Simulation summary

| Compound | Space group | Case | Functional | Result |
|---|---|---|---|---|
| Li3FeNbO5 | Cm, no. 8 | gap: HSE06, wavelength: 589, thickness: 500 | an independent-particle absorption spectrum (r²SCAN+U, shifted to HSE06's gap) | computed optical absorption edge minus bandgap 1.01 eV; abs. coeff. (589 nm) 0.00 per μm; theoretical maximum solar cell efficiency for a film 500 nm thick 6.4 %; RI at 589 nm 2.20; birefringence Δn at 589 nm 0.144 |
| LuAlSe3 | Pnma, no. 62 | gap: HSE06, wavelength: 589, thickness: 500 | an independent-particle absorption spectrum (r²SCAN+rVV10, shifted to HSE06's gap) | computed optical absorption edge minus bandgap 0.31 eV; RI at 589 nm 2.48; birefringence Δn at 589 nm 0.094 |
| Bi2CdS4 | C2/m | gap: own, wavelength: 589, thickness: 500 | r²SCAN+rVV10 | computed optical absorption edge minus bandgap 0.35 eV; computed E_P at the smallest direct gap 0.69 eV; RI at 589 nm 4.18; birefringence Δn at 589 nm 0.380 |
| Cs2NaMoF6 | Fm-3m, no. 225 | gap: HSE06, wavelength: 589, thickness: 500 | an independent-particle absorption spectrum (r²SCAN, shifted to HSE06's gap) | computed optical absorption edge minus bandgap 0.10 eV; spread of the absorption onset energy E_onset between polarisations 0.02 eV; abs. coeff. (589 nm) 0.00 per μm; theoretical maximum solar cell efficiency for a film 500 nm thick 0.0 %; RI at 589 nm 1.56; birefringence Δn at 589 nm 0.000 |
| NaIn4Br5 | Immm, no. 71 | gap: HSE06, wavelength: 589, thickness: 500 | an independent-particle absorption spectrum (r²SCAN+rVV10, shifted to HSE06's gap) | computed optical absorption edge minus bandgap 0.71 eV; RI at 589 nm 2.95; birefringence Δn at 589 nm 0.312 |
| rhombohedral CsGeCl3 | R3m | gap: G0W0, wavelength: 589, thickness: 500 | an independent-particle absorption spectrum (r²SCAN+rVV10, shifted to G0W0's gap) | computed optical absorption edge minus bandgap 0.01 eV; RI at 589 nm 1.99; birefringence Δn at 589 nm 0.039 |
| ZrVF6 | Fm-3m, no. 225 | gap: HSE06, wavelength: 589, thickness: 500 | an independent-particle absorption spectrum (r²SCAN+U, shifted to HSE06's gap) | computed optical absorption edge minus bandgap 0.17 eV; spread of the absorption onset energy E_onset between polarisations 0.02 eV; abs. coeff. (589 nm) 0.00 per μm; theoretical maximum solar cell efficiency for a film 500 nm thick 1.2 %; RI at 589 nm 1.58; birefringence Δn at 589 nm 0.004 |
| CsKP3 | Fmmm | gap: HSE06, wavelength: 589, thickness: 500 | an independent-particle absorption spectrum (r²SCAN, shifted to HSE06's gap) | computed optical absorption edge minus bandgap 0.47 eV; spread of the absorption onset energy E_onset between polarisations 0.16 eV; abs. coeff. (589 nm) 17.61 per μm; theoretical maximum solar cell efficiency for a film 500 nm thick 17.8 %; RI at 589 nm 3.56; birefringence Δn at 589 nm 1.720 |
| KLi2TaO4 | Ama2, no. 40 | gap: HSE06, wavelength: 589, thickness: 500 | an independent-particle absorption spectrum (r²SCAN, shifted to HSE06's gap) | computed optical absorption edge minus bandgap 0.79 eV; spread of the absorption onset energy E_onset between polarisations 0.13 eV; abs. coeff. (589 nm) 0.00 per μm; theoretical maximum solar cell efficiency for a film 500 nm thick 0.0 %; ν_d 47.7 |
| PtBr4 (platinic bromide) | I41/a, no. 88 | gap: HSE06, wavelength: 589, thickness: 500 | an independent-particle absorption spectrum (r²SCAN+rVV10, shifted to HSE06's gap) | computed optical absorption edge minus bandgap 0.02 eV; spread of the absorption onset energy E_onset between polarisations 0.03 eV; abs. coeff. (589 nm) 0.00 per μm; theoretical maximum solar cell efficiency for a film 500 nm thick 19.7 %; RI at 589 nm 3.52; birefringence Δn at 589 nm 0.193 |
| Ba2NH | R-3m | gap: HSE06, wavelength: 589, thickness: 500 | an independent-particle absorption spectrum (r²SCAN+rVV10, shifted to HSE06's gap) | computed optical absorption edge minus bandgap 0.31 eV; spread of the absorption onset energy E_onset between polarisations 0.00 eV; abs. coeff. (589 nm) 0.00 per μm; theoretical maximum solar cell efficiency for a film 500 nm thick 14.6 %; RI at 589 nm 2.74; birefringence Δn at 589 nm 0.009 |
| YTeI | C2/m | gap: HSE06, wavelength: 589, thickness: 500 | an independent-particle absorption spectrum (r²SCAN+D4, shifted to HSE06's gap) | computed optical absorption edge minus bandgap 0.44 eV; spread of the absorption onset energy E_onset between polarisations 0.40 eV; abs. coeff. (589 nm) 0.52 per μm; theoretical maximum solar cell efficiency for a film 500 nm thick 15.9 % |